* amorphous SiO₂ with 4.1 × 10¹⁴ F atoms/cm², reaction F* + BuSH → SBu* + HF (BuSH = butanethiol), 10 Pa gas pressure, 1.45 nm² cell: transition-state theory on HSE06-D3(BJ)//r2SCAN+rVV10 (remark: r2SCAN+rVV10 missed its lab check on sticking probabilities; one patch of a glass that a learned potential made; the slab has a lower form; with estimated vibrations) Arrhenius activation energy of the reaction from the adsorbed state (250 °C) 1.76 eV, log10 of the rate constant of the reaction from the adsorbed state in s⁻¹ (250 °C) -4.5, log10 of the reverse rate constant in s⁻¹ (250 °C) 3.6, log10 of the reaction probability per collision (250 °C) -15.7